First-principles data

Ge₃Pt₄Zn₅ (P4̄3m, no. 215) | isotropic Eliashberg theory in r2SCAN | r2SCAN superconducting transition temperature from isotropic Eliashberg theory 3.3 K
LiS₄Ti₂ (C2/m, no. 12) | PBEsol with the coupling to phonons | linear specific heat coefficient 8.96 mJ/(mol K²)